hybrid DFT (HSE06) predicts that mercury zinc iron selenide (Hg$_6$Zn$_{11}$FeSe$_{18}$) (P31m, no. 157) (remark: doubtful: the run may have ended in a false, metastable or unconverged electronic or spin state) has a computed largest energy gap near the Fermi level of 0.602 eV and a computed gap between the highest occupied and lowest unoccupied levels of 0.602 eV.

DFT (r2SCAN) gives the (110) surface of Ru2Co2CuAl5 (P4/mmm) (8.4 Å film) a mean nearest-neighbour distance of 2.462 Å, a film thickness t from the outermost nuclear positions of 6.624 Å and a shortest nearest-neighbor distance of 2.366 Å.